Calculated properties

La2IrNi4Sb3 [P-4m2] by DFT (r2SCAN) => average DOS within approximately ±0.4 eV of the Fermi level 0.871 states/eV per atom